Calculated properties

At the r²SCAN level, the strontium bismuth oxide Sr6BiO8 (Fm-3m, #225) shows a 6s orbital population per Bi atom (occupied states) of 1.5, a centre of gravity of the occupied Bi 6s states with respect to the Fermi energy of -9.62 eV, a 6p orbital population per Bi atom (occupied states) of 1.4, a centre of gravity of the occupied Bi 6p states with respect to the Fermi energy of -4.61 eV, a 2p orbital population per O atom (occupied states) of 5.3 and a centre of gravity of the occupied O 2p states with respect to the Fermi energy of -2.78 eV.
According to r²SCAN, the titanium vanadium ruthenium boride TiV2Ru5B2 (P4/mbm, #127) has a 2p orbital population per B atom (occupied states) of 2.5 and a centre of gravity of the occupied B 2p states with respect to the Fermi energy of -4.58 eV.
At the r²SCAN+rVV10 level, C8H16N2O2 (P21/c, #14) shows a 2p orbital population per C atom (occupied states) of 2.8, a mean energy of the filled carbon 2p states measured from the valence band edge of -4.56 eV, a 1s orbital population per H atom (occupied states) of 0.6, a mean energy of the filled hydrogen 1s states measured from the valence band edge of -4.83 eV, a 2p orbital population per O atom (occupied states) of 4.7 and a mean energy of the filled oxygen 2p states measured from the valence band edge of -3.15 eV.
According to r²SCAN, FeGeSe (P21/c, #14) has a 3d orbital population per Fe atom (occupied states) of 7.0, a mean energy of the filled iron 3d states measured from the valence band edge of -1.23 eV, a 4s orbital population per Ge atom (occupied states) of 1.6, a mean energy of the filled germanium 4s states measured from the valence band edge of -7.86 eV, a 4p orbital population per Ge atom (occupied states) of 2.5 and a mean energy of the filled germanium 4p states measured from the valence band edge of -3.13 eV.
According to r²SCAN, the tantalum molybdenum carbide Ta4MoC4 (I4/m, #87) has a 5d orbital population per Ta atom (occupied states) of 3.8, a 4d orbital population per Mo atom (occupied states) of 5.2, a centre of gravity of the occupied Mo 4d states with respect to the Fermi energy of -2.99 eV, a 2p orbital population per C atom (occupied states) of 3.3 and a centre of gravity of the occupied C 2p states with respect to the Fermi energy of -5.11 eV.
At the r²SCAN level, BaAlF5 (P21/c) shows a 5p orbital population per Ba atom (occupied states) of 5.9, a mean energy of the filled barium 5p states measured from the valence band edge of -8.43 eV, a 3p orbital population per Al atom (occupied states) of 0.5, a mean energy of the filled aluminum 3p states measured from the valence band edge of -3.24 eV, a 2p orbital population per F atom (occupied states) of 5.7 and a mean energy of the filled fluorine 2p states measured from the valence band edge of -1.66 eV.
According to r²SCAN, Ag2AuZn7 intermetallic (Cm, #8) has a 4d orbital population per Ag atom (occupied states) of 9.9, a centre of gravity of the occupied Ag 4d states with respect to the Fermi energy of -5.36 eV, a 5d orbital population per Au atom (occupied states) of 9.8, a centre of gravity of the occupied Au 5d states with respect to the Fermi energy of -5.16 eV, a 3d orbital population per Zn atom (occupied states) of 10 and a centre of gravity of the occupied Zn 3d states with respect to the Fermi energy of -7.80 eV.
According to r²SCAN, Ag6Ge2O7 (P21, #4) has a 2p orbital population per O atom (occupied states) of 5.0 and a mean energy of the filled oxygen 2p states measured from the valence band edge of -3.80 eV.
According to r²SCAN+rVV10, C12H9N2O5PV (P21/m, #11) has a 2p orbital population per C atom (occupied states) of 2.6, a mean energy of the filled carbon 2p states measured from the valence band edge of -6.06 eV, a 3p orbital population per P atom (occupied states) of 1.1, a mean energy of the filled phosphorus 3p states measured from the valence band edge of -6.98 eV, a 2p orbital population per O atom (occupied states) of 4.9 and a mean energy of the filled oxygen 2p states measured from the valence band edge of -4.50 eV.
At the r²SCAN+rVV10 level, selenium disulphide (C2, #5) shows a 4p orbital population per Se atom (occupied states) of 4.0, a mean energy of the filled selenium 4p states measured from the valence band edge of -3.00 eV, a 3p orbital population per S atom (occupied states) of 4.1 and a mean energy of the filled sulfur 3p states measured from the valence band edge of -3.47 eV.
According to r²SCAN, YPdAs (P63mc) has a 4p orbital population per As atom (occupied states) of 3.9 and a centre of gravity of the occupied As 4p states with respect to the Fermi energy of -4.15 eV.
According to r²SCAN, Ni4AlAs3 (P-6m2) has a 3d orbital population per Ni atom (occupied states) of 8.8, a centre of gravity of the occupied Ni 3d states with respect to the Fermi energy of -2.39 eV, a 3p orbital population per Al atom (occupied states) of 2.1, a 4s orbital population per As atom (occupied states) of 1.7, a centre of gravity of the occupied As 4s states with respect to the Fermi energy of -11.68 eV and a 4p orbital population per As atom (occupied states) of 3.6.